Computed values

r²SCAN+rVV10 run on Co(0001)/OsB₂(210) (remark: this method failed its lab check) finished: interfacial work of separation = 3.88 J/m², adhesion energy W_ad (capped at twice the metal's surface energy) = 3.88 J/m², contact angle = 58 deg
r²SCAN+rVV10 run on BaTiO₃(112̄0) (R3m) with a LaMg(110) (Pm3̄m) overlayer (remark: this method failed a lab check: work of separation) finished: interfacial work of separation = 2.45 J/m²